Simulation summary

* Cu3AsS4 (P-43m, No. 215), ε_[001] = +1%, uniaxial: GGA-PBEsol calculated band gap 0.00 eV; vs experiment: unstrained Cu3AsS4 (enargite, Pmn21): band gap 1.3 eV
* ordered MgS0.8Te0.2 (I-4, No. 82): r²SCAN formation energy from the elements -1.51 eV per atom
* AuCuTe (Cmcm): r²SCAN formation energy from the elements 0.00 eV per atom
* Ti2Cu7 (Fmmm): EAM (force field) volume per atom 13.3 Å³ per atom